compound & space group & system & theory & remark & result \\
\hline
tetragonal BaLa2S5Zn & I4/mcm, no. 140 & - & r2SCAN+D4 & - & calculated E_g 1.84 eV \\
monoclinic AlGaIn2SeTe3 & Cm, no. 8 & - & r2SCANh & doubtful: it includes the strain energy of another functional's geometry & E_mix (ref. In2AlGaSe4 and In2AlGaTe4, both Cm) -0.583 meV per atom \\
orthorhombic GePb4Sn3 & Cmm2, no. 35 & - & GGA-PBEsol & - & volume per atom 36.4 Å³/atom \\
CdZn3Si2O8 & R-3m & - & HISS & - & calculated E_g 5.06 eV \\
Li2SnPbBr6 & Pm & - & optB88-vdW & - & harmonic mean of the directional hole effective masses 1.974 m_e; E_mix (ref. LiSnBr3 and LiPbBr3, both P21/m) 0.189 meV per atom \\
HgGaS2 & I4/mcm & - & PET-OMAD-S (machine-learned potential) & - & formation enthalpy -0.41 eV/atom \\
BeHgZn3S5 & R3m & - & GGA-PBEsol & doubtful & static dielectric constant ε_0 10.9 \\
cubic Mn7Pd & Fm-3m, no. 225 & - & HISS & - & density of electronic states g(E) within roughly 0.2 eV on either side of the Fermi level 0.520 states/eV per atom; near-E_F spin polarization -54.03 %; largest atomic spin magnetic moment 4.503 Bohr magnetons \\
WC-type CMo & - & +1% equibiaxial strain in (0001) & LDA & - & volume per atom 10.2 Å³/atom \\
orthorhombic BaBi2O4 & Cmcm, no. 63 & - & HSE06 & - & frequency of the lowest Γ-point optical mode (negative values denote imaginary frequencies) -168.8 cm⁻¹ \\
Ir3RhIn4 & Im-3m & - & PET-OMAD-S (machine-learned potential) & - & highest zone-center phonon frequency of the computed cell 202.8 cm⁻¹ \\
Ir2MnGa & P4/mmm & on the lattice of Ir2ZnGa & mBEEF & - & total magnetic moment per atom 1.06 μ_B/atom \\
tetragonal FePd3Zn2 & P4/mmm, no. 123 & - & HSE06 & - & total magnetic moment per atom 0.60 μ_B/atom \\
CrNi3S4 & P-43m & - & r²SCAN & - & mass density 4.276 g/cm^3; average nearest-neighbor distance 2.167 Å; lattice parameter a 5.172 Å; mean distance between the chromium site and the 4 closest atoms 2.142 Å \\
rhombohedral GaLa2Te & R-3m, no. 166 & - & optB88-vdW & - & formation enthalpy -1.07 eV/atom \\
monoclinic Bi2CaO4 & C2/m, no. 12 & - & r2SCAN+D3(BJ) & - & highest zone-center phonon frequency of the computed cell 683.6 cm⁻¹ \\